Within HSE06, BaPdSn3 (I4mm) (remark: doubtful: it includes the strain energy of another functional's geometry) is found to have a formation energy of -0.72 eV atom⁻¹.